Simulation summary

ErSCl (Pmmn), free carriers (electrons) / hybrid DFT (HSE06) / Seebeck coefficient at 600 K and a carrier concentration of 1e+18 cm⁻³ -699 μV K⁻¹ / Seebeck coefficient at 600 K and a carrier concentration of 1e+19 cm⁻³ -501 μV K⁻¹ / Seebeck coefficient at 600 K and a carrier concentration of 1e+20 cm⁻³ -309 μV K⁻¹ / Seebeck coefficient at 600 K and a carrier concentration of 1e+21 cm⁻³ -138 μV K⁻¹
potassium hexafluorotitanate (K2TiF6) (P-3m1), p-type conduction / HSE06 + SOC (remark: The holes are so heavy that they may hop rather than move in bands, which the calculation assumes) / Seebeck coefficient at 600 K and a carrier concentration of 1e+18 cm⁻³ 920 μV K⁻¹ / Seebeck coefficient at 600 K and a carrier concentration of 1e+19 cm⁻³ 722 μV K⁻¹ / Seebeck coefficient at 600 K and a carrier concentration of 1e+20 cm⁻³ 523 μV K⁻¹ / Seebeck coefficient at 600 K and a carrier concentration of 1e+21 cm⁻³ 325 μV K⁻¹
zirconium diarsenide (ZrAs2) (Pnma), p-type conduction / HSE06 + SOC / Seebeck coefficient at 600 K and a carrier concentration of 1e+18 cm⁻³ -8 μV K⁻¹ / Seebeck coefficient at 600 K and a carrier concentration of 1e+19 cm⁻³ -8 μV K⁻¹ / Seebeck coefficient at 600 K and a carrier concentration of 1e+20 cm⁻³ -4 μV K⁻¹ / Seebeck coefficient at 600 K and a carrier concentration of 1e+21 cm⁻³ 30 μV K⁻¹
struvite-type KMgAsO4·6H2O, free carriers (electrons) / HSE06 + SOC / Seebeck coefficient at 600 K and a carrier concentration of 1e+18 cm⁻³ -499 μV K⁻¹ / Seebeck coefficient at 600 K and a carrier concentration of 1e+19 cm⁻³ -304 μV K⁻¹ / Seebeck coefficient at 600 K and a carrier concentration of 1e+20 cm⁻³ -128 μV K⁻¹
LiMo2O5(AsO4) (Pmmn), free carriers (electrons) / r²SCAN + SOC / Seebeck coefficient at 600 K and a carrier concentration of 1e+18 cm⁻³ -737 μV K⁻¹ / Seebeck coefficient at 600 K and a carrier concentration of 1e+19 cm⁻³ -539 μV K⁻¹ / Seebeck coefficient at 600 K and a carrier concentration of 1e+20 cm⁻³ -341 μV K⁻¹ / Seebeck coefficient at 600 K and a carrier concentration of 1e+21 cm⁻³ -149 μV K⁻¹
Ta3N5 (Cmcm), electrons / HSE06 + SOC / Seebeck coefficient at 600 K and a carrier concentration of 1e+18 cm⁻³ -574 μV K⁻¹ / Seebeck coefficient at 600 K and a carrier concentration of 1e+19 cm⁻³ -378 μV K⁻¹ / Seebeck coefficient at 600 K and a carrier concentration of 1e+20 cm⁻³ -194 μV K⁻¹ / Seebeck coefficient at 600 K and a carrier concentration of 1e+21 cm⁻³ -70 μV K⁻¹
SrCaZnAsP (Cmc21), holes / HSE06 + SOC / Seebeck coefficient at 600 K and a carrier concentration of 1e+18 cm⁻³ 546 μV K⁻¹ / Seebeck coefficient at 600 K and a carrier concentration of 1e+19 cm⁻³ 351 μV K⁻¹ / Seebeck coefficient at 600 K and a carrier concentration of 1e+20 cm⁻³ 176 μV K⁻¹ / Seebeck coefficient at 600 K and a carrier concentration of 1e+21 cm⁻³ 70 μV K⁻¹
Sr6Y2Ga4O15 (strontium yttrium gallium oxide) (C2), free carriers (electrons) / HSE06 + SOC / Seebeck coefficient at 600 K and a carrier concentration of 1e+18 cm⁻³ -469 μV K⁻¹ / Seebeck coefficient at 600 K and a carrier concentration of 1e+19 cm⁻³ -274 μV K⁻¹ / Seebeck coefficient at 600 K and a carrier concentration of 1e+20 cm⁻³ -107 μV K⁻¹
LiBaZr2F11 (lithium barium zirconium fluoride) (I4/m), free carriers (electrons) / r²SCAN + SOC (remark: The electrons are so heavy that they may hop rather than move in bands, which the calculation assumes) / Seebeck coefficient at 600 K and a carrier concentration of 1e+18 cm⁻³ -838 μV K⁻¹ / Seebeck coefficient at 600 K and a carrier concentration of 1e+19 cm⁻³ -639 μV K⁻¹ / Seebeck coefficient at 600 K and a carrier concentration of 1e+20 cm⁻³ -441 μV K⁻¹ / Seebeck coefficient at 600 K and a carrier concentration of 1e+21 cm⁻³ -241 μV K⁻¹
lithium tetraborate (Li2B4O7) (I4_1cd), free carriers (electrons) / HSE06 + SOC / Seebeck coefficient at 600 K and a carrier concentration of 1e+18 cm⁻³ -533 μV K⁻¹ / Seebeck coefficient at 600 K and a carrier concentration of 1e+19 cm⁻³ -337 μV K⁻¹ / Seebeck coefficient at 600 K and a carrier concentration of 1e+20 cm⁻³ -154 μV K⁻¹ / Seebeck coefficient at 600 K and a carrier concentration of 1e+21 cm⁻³ -42 μV K⁻¹
LiTbGe (P-62m), holes / r²SCAN + SOC (remark: The undoped crystal's own electrons and holes change the coefficient by 10 μV/K or more up to 10²⁰ per cm³ at 300 K, up to 10²⁰ at 600 K and up to 10²¹ at 900 K, and the second set's often at heavier doping and lower temperature too. Those values, of which some even have their sign reversed, hang on the overlap, and on giving electrons and holes the same relaxation time. r2SCAN can close a real gap. In the DFT code and without spin-orbit coupling, HSE06 gives these bands no gap) / Seebeck coefficient at 600 K and a carrier concentration of 1e+18 cm⁻³ -37 μV K⁻¹ / Seebeck coefficient at 600 K and a carrier concentration of 1e+19 cm⁻³ -33 μV K⁻¹ / Seebeck coefficient at 600 K and a carrier concentration of 1e+20 cm⁻³ 17 μV K⁻¹ / Seebeck coefficient at 600 K and a carrier concentration of 1e+21 cm⁻³ 75 μV K⁻¹
cadmium hexacyanoruthenate(II) (Cd2Ru(CN)6) (P-31m), p-type conduction / HSE06 + SOC / Seebeck coefficient at 600 K and a carrier concentration of 1e+18 cm⁻³ 725 μV K⁻¹ / Seebeck coefficient at 600 K and a carrier concentration of 1e+19 cm⁻³ 527 μV K⁻¹ / Seebeck coefficient at 600 K and a carrier concentration of 1e+20 cm⁻³ 333 μV K⁻¹ / Seebeck coefficient at 600 K and a carrier concentration of 1e+21 cm⁻³ 161 μV K⁻¹
Sc2SiO4(CO3) (P-1), p-type conduction / HSE06 + SOC (remark: The holes are so heavy that they may hop rather than move in bands, which the calculation assumes) / Seebeck coefficient at 600 K and a carrier concentration of 1e+18 cm⁻³ 781 μV K⁻¹ / Seebeck coefficient at 600 K and a carrier concentration of 1e+19 cm⁻³ 582 μV K⁻¹ / Seebeck coefficient at 600 K and a carrier concentration of 1e+20 cm⁻³ 384 μV K⁻¹ / Seebeck coefficient at 600 K and a carrier concentration of 1e+21 cm⁻³ 183 μV K⁻¹
BiS2 (C2/m), electrons / r²SCAN + SOC (remark: The undoped crystal's own electrons and holes change the coefficient by 10 μV/K or more up to 10¹⁸ per cm³ at 900 K, and the second set's often at heavier doping and lower temperature too. Those values hang on the gap, and on giving electrons and holes the same relaxation time. r2SCAN usually makes a gap too narrow. HSE06 gives these bands a gap of 1.23 eV) / Seebeck coefficient at 600 K and a carrier concentration of 1e+18 cm⁻³ -564 μV K⁻¹ / Seebeck coefficient at 600 K and a carrier concentration of 1e+19 cm⁻³ -371 μV K⁻¹ / Seebeck coefficient at 600 K and a carrier concentration of 1e+20 cm⁻³ -206 μV K⁻¹ / Seebeck coefficient at 600 K and a carrier concentration of 1e+21 cm⁻³ -84 μV K⁻¹
chalcopyrite zinc tin antimonide, p-type conduction / r²SCAN + SOC (remark: The undoped crystal's own electrons and holes change the coefficient by 10 μV/K or more up to 10¹⁸ per cm³ at 300 K, up to 10¹⁹ at 600 K and up to 10²⁰ at 900 K, and the second set's often at heavier doping and lower temperature too. Those values, of which some even have their sign reversed, hang on the gap, and on giving electrons and holes the same relaxation time. r2SCAN usually makes a gap too narrow) / Seebeck coefficient at 600 K and a carrier concentration of 1e+18 cm⁻³ -83 μV K⁻¹ / Seebeck coefficient at 600 K and a carrier concentration of 1e+19 cm⁻³ 162 μV K⁻¹ / Seebeck coefficient at 600 K and a carrier concentration of 1e+20 cm⁻³ 121 μV K⁻¹
Pd5GaP (palladium gallium phosphide) (P4/mmm), p-type conduction / r²SCAN + SOC (remark: The undoped crystal's own electrons and holes change the coefficient by 10 μV/K or more up to 10²⁰ per cm³ at 300 K, up to 10²¹ at 600 K and up to 10²¹ at 900 K, and the second set's often at heavier doping and lower temperature too. Those values, of which some even have their sign reversed, hang on the overlap, and on giving electrons and holes the same relaxation time. r2SCAN can close a real gap) / Seebeck coefficient at 600 K and a carrier concentration of 1e+18 cm⁻³ -4 μV K⁻¹ / Seebeck coefficient at 600 K and a carrier concentration of 1e+19 cm⁻³ -4 μV K⁻¹ / Seebeck coefficient at 600 K and a carrier concentration of 1e+20 cm⁻³ -4 μV K⁻¹ / Seebeck coefficient at 600 K and a carrier concentration of 1e+21 cm⁻³ 2 μV K⁻¹
MgGaRhO4 (Imma), electrons / HSE06 + SOC / Seebeck coefficient at 600 K and a carrier concentration of 1e+18 cm⁻³ -509 μV K⁻¹ / Seebeck coefficient at 600 K and a carrier concentration of 1e+19 cm⁻³ -314 μV K⁻¹ / Seebeck coefficient at 600 K and a carrier concentration of 1e+20 cm⁻³ -145 μV K⁻¹ / Seebeck coefficient at 600 K and a carrier concentration of 1e+21 cm⁻³ -91 μV K⁻¹
C12H21N2NaS (P-1), holes / r²SCAN + SOC (remark: The holes are so heavy that they may hop rather than move in bands, which the calculation assumes) / Seebeck coefficient at 600 K and a carrier concentration of 1e+18 cm⁻³ 715 μV K⁻¹ / Seebeck coefficient at 600 K and a carrier concentration of 1e+19 cm⁻³ 516 μV K⁻¹ / Seebeck coefficient at 600 K and a carrier concentration of 1e+20 cm⁻³ 316 μV K⁻¹ / Seebeck coefficient at 600 K and a carrier concentration of 1e+21 cm⁻³ 109 μV K⁻¹
Cu2ZnSnTe3Se (Cm), holes / HSE06 + SOC / Seebeck coefficient at 600 K and a carrier concentration of 1e+18 cm⁻³ 86 μV K⁻¹ / Seebeck coefficient at 600 K and a carrier concentration of 1e+19 cm⁻³ 302 μV K⁻¹ / Seebeck coefficient at 600 K and a carrier concentration of 1e+20 cm⁻³ 158 μV K⁻¹ / Seebeck coefficient at 600 K and a carrier concentration of 1e+21 cm⁻³ 66 μV K⁻¹
Nb2Co2GaSb (niobium cobalt gallium antimonide) (I-42d), p-type conduction / HSE06 + SOC / Seebeck coefficient at 600 K and a carrier concentration of 1e+18 cm⁻³ 619 μV K⁻¹ / Seebeck coefficient at 600 K and a carrier concentration of 1e+19 cm⁻³ 422 μV K⁻¹ / Seebeck coefficient at 600 K and a carrier concentration of 1e+20 cm⁻³ 238 μV K⁻¹ / Seebeck coefficient at 600 K and a carrier concentration of 1e+21 cm⁻³ 118 μV K⁻¹
BiN2F3 (P2_1/m), p-type conduction / HSE06 + SOC / Seebeck coefficient at 600 K and a carrier concentration of 1e+18 cm⁻³ 762 μV K⁻¹ / Seebeck coefficient at 600 K and a carrier concentration of 1e+19 cm⁻³ 563 μV K⁻¹ / Seebeck coefficient at 600 K and a carrier concentration of 1e+20 cm⁻³ 364 μV K⁻¹ / Seebeck coefficient at 600 K and a carrier concentration of 1e+21 cm⁻³ 163 μV K⁻¹
GaSiO3 (P-31m), free carriers (electrons) / HSE06 + SOC / Seebeck coefficient at 600 K and a carrier concentration of 1e+18 cm⁻³ -478 μV K⁻¹ / Seebeck coefficient at 600 K and a carrier concentration of 1e+19 cm⁻³ -284 μV K⁻¹ / Seebeck coefficient at 600 K and a carrier concentration of 1e+20 cm⁻³ -130 μV K⁻¹ / Seebeck coefficient at 600 K and a carrier concentration of 1e+21 cm⁻³ -96 μV K⁻¹
Ir-Ga compound IrGa3 (P4_2/mnm), p-type conduction / HSE06 + SOC / Seebeck coefficient at 600 K and a carrier concentration of 1e+18 cm⁻³ 31 μV K⁻¹ / Seebeck coefficient at 600 K and a carrier concentration of 1e+19 cm⁻³ 45 μV K⁻¹ / Seebeck coefficient at 600 K and a carrier concentration of 1e+20 cm⁻³ 138 μV K⁻¹ / Seebeck coefficient at 600 K and a carrier concentration of 1e+21 cm⁻³ 115 μV K⁻¹
BiSiF7 (P2_1), free carriers (electrons) / HSE06 + SOC (remark: The electrons are so heavy that they may hop rather than move in bands, which the calculation assumes) / Seebeck coefficient at 600 K and a carrier concentration of 1e+18 cm⁻³ -776 μV K⁻¹ / Seebeck coefficient at 600 K and a carrier concentration of 1e+19 cm⁻³ -578 μV K⁻¹ / Seebeck coefficient at 600 K and a carrier concentration of 1e+20 cm⁻³ -379 μV K⁻¹ / Seebeck coefficient at 600 K and a carrier concentration of 1e+21 cm⁻³ -182 μV K⁻¹